DFT results

formula & symmetry & system & method & remark & result \\
\hline
Li$_{2}$Sr$_{2}$CTe & Pmn2$_{1}$, no. 31 & - & PBEsol & - & formation energy -0.30 eV/atom \\
SnBi$_{2}$Se$_{2}$S & Imm2, no. 44 & - & PBE & doubtful: the cell and its end members may not have kept one structure & ΔE$_{mix}$ vs. Immm SnBi$_{2}$Se$_{3}$ and Immm SnBi$_{2}$S$_{3}$ 7.002 meV atom⁻¹ \\
bismuth telluride (Bi$_{2}$Te$_{3}$) & R-3m, no. 166 & neutral interstitial bismuth (Bi$_\text{i}$), Bi-rich chemical potentials, 35 atoms per supercell, biaxial ε$_{∥}$ = -2.25% in (0001) & LAK & doubtful: it includes the strain energy of another functional's geometry & defect formation energy 4.98 eV \\
SnTe2 & Pa-3 & - & PBEsol & - & DOS near E$_{F}$ (about ±0.4 eV) 0.510 states/eV per atom \\